DFT results

r2SCAN+rVV10 run on C3H4CuN3S (#14) finished: elastic constant (C11) = 44.1 GPa, elastic constant (C12) = 18.8 GPa, elastic constant (C13) = 26.4 GPa, elastic constant (C22) = 38.0 GPa, elastic constant (C23) = 20.4 GPa, elastic constant (C33) = 45.9 GPa
r2SCAN meta-GGA run on Y2Ir4CuSi3 (P-4m2) finished: elastic constant (C11) = 252 GPa, elastic constant (C12) = 161 GPa, elastic constant (C13) = 154 GPa, elastic constant (C33) = 259 GPa, elastic constant (C44) = 47.7 GPa, elastic constant (C66) = 84.5 GPa
r2SCAN meta-GGA run on CaAu2Zn2Ga (#164) finished: elastic constant (C11) = 140 GPa, elastic constant (C12) = 90.2 GPa, elastic constant (C13) = 47.5 GPa, elastic constant (C33) = 66.3 GPa, elastic constant (C44) = 12.3 GPa, elastic constant (C14) = 2.1 GPa
r2SCAN+U run on Na2V(SO4)F3 (P-1) finished: elastic constant (C45) = 1.0 GPa, elastic constant (C46) = 7.7 GPa, elastic constant (C56) = 5.3 GPa
r2SCAN+rVV10 run on palladium ditelluride (#12) finished: elastic constant (C11) = 119 GPa, elastic constant (C12) = 53.7 GPa, elastic constant (C13) = 56.1 GPa, elastic constant (C22) = 122 GPa, elastic constant (C23) = 57.0 GPa, elastic constant (C33) = 85.6 GPa
r2SCAN meta-GGA run on Ti3MoNi (#63) finished: elastic constant (C44) = 63.8 GPa, elastic constant (C55) = 93.4 GPa, elastic constant (C66) = 68.2 GPa
r2SCAN+U run on LaNiB3O7 (#67) finished: elastic constant (C11) = 378 GPa, elastic constant (C12) = 134 GPa, elastic constant (C13) = 96.8 GPa, elastic constant (C22) = 449 GPa, elastic constant (C23) = 111 GPa, elastic constant (C33) = 370 GPa
r2SCAN+rVV10 run on CdGaSbS (#160) finished: elastic constant (C11) = 99.9 GPa, elastic constant (C12) = 38.4 GPa, elastic constant (C13) = 33.7 GPa, elastic constant (C33) = 110 GPa, elastic constant (C44) = 20.5 GPa, elastic constant (C14) = -8.3 GPa